Computed values

When Rb3Na8Ca2H7 (space group I4/mmm) is calculated with r²SCAN, the E_form is -0.26 eV/atom.
When PbNi2I3Cl3 (space group P3) is calculated with r2SCAN+rVV10, the E_form is -0.76 eV/atom.
We ran HSE06 on CrVO4-type GaPO4 (space group Cmcm) and found that its E_form is -2.18 eV/atom. In the lab, GaPO4 (trigonal, P3121) shows a formation enthalpy of -1413 kJ/mol.
We ran r2SCAN+D4 on alpha-HfNBr and found that its E_form is -1.94 eV/atom.
We ran r²SCAN on Li2AgAu (space group Fm-3m) and found that its E_form is -0.37 eV/atom.
When Ta2NbO3 (space group P4/mmm) is calculated with r²SCAN, the E_form is -2.18 eV/atom.
When ThTc3C (space group Pm-3m) is calculated with r²SCAN, the E_form is -0.06 eV/atom.
We ran r²SCAN on YCuO2 (space group P4/nmm) and found that its E_form is -2.17 eV/atom.
We ran PBE0 on GeF3 (space group P21/m) and found that its E_form is -2.34 eV/atom.
We ran r²SCAN on Pt2TlSb (space group P-6m2) and found that its E_form is -0.32 eV/atom.
When LaNb2Si2C (space group P4/mmm) is calculated with r2SCAN+rVV10, the E_form is -0.68 eV/atom.
When LiV2ReO9 (space group P4/n) is calculated with r²SCAN, the E_form is -2.21 eV/atom.
When H2O (space group P42nm) is calculated with r2SCAN+rVV10, the E_form is -1.06 eV/atom. In the lab, H2O (ice I (hexagonal), P63/mmc) shows a formation enthalpy of -292.72 kJ/mol (273 K).
We ran r²SCAN on TiAs (space group P63/mmc) and found that its E_form is -1.06 eV/atom.
When LuTe (space group P63/mmc) is calculated with r²SCAN, the E_form is -1.29 eV/atom.
When YTeSe (space group P4/nmm) is calculated with r²SCAN, the E_form is -1.54 eV/atom.
When HfHg (space group P4/mmm) is calculated with PBEsol, the E_form is -0.17 eV/atom.
We ran r²SCAN on tetragonal SrSnO3 (space group I4/mcm) and found that its E_form is -2.48 eV/atom.
When TaO2(ClO2) (space group P21) is calculated with r2SCAN+rVV10, the E_form is -1.65 eV/atom.
We ran r²SCAN on pyrite-type IrS2 and found that its E_form is -0.40 eV/atom. Experiment gives IrS2 (Pnma) a formation enthalpy of -144.8 kJ/mol (298 K).
We ran PBEsol on Mo3B2 (space group Cmmm) and found that its E_form is -0.42 eV/atom.
We ran r2SCAN+rVV10 on CsPbCl2F (space group Amm2) and found that its E_form is -2.12 eV/atom.
We ran r²SCAN on Sb2(AsO4)(PO4) (space group P-1) and found that its E_form is -1.70 eV/atom.
We ran r2SCAN+rVV10 on Sb5O7I (space group P-62c) and found that its E_form is -1.34 eV/atom.